DFT results

We ran r2SCAN ΔSCF on r2SCAN+rVV10 geometries on a surface F atom (bonded to Hf; 1.8 Å below the adsorbate-free surface's top heavy atom) beside intact adsorbed Mo(CO)6 on HfO2 (amorphous, 6.7 surface F per nm²) (coverage 0.84 per nm²) (remark: its lab check passed, but had no case like this; one small patch, and a learned potential made the glass; the surface is metastable, as it has a lower form) and found that its F 1s BE (vs. E_vac of the adsorbate-free surface, one-point calibration to experiment) is 690.31 eV.